Calculated properties

r2SCAN run on Ir2NbTiCa in I-4m2 finished: interband contribution to ε_2 at 0.5 eV = 56, interband contribution to ε_2 at 0.75 eV = 38, interband contribution to ε_2 at 1 eV = 25, interband contribution to ε_2 at 1.25 eV = 14, interband contribution to ε_2 at 1.5 eV = 14, interband contribution to ε_2 at 2 eV = 14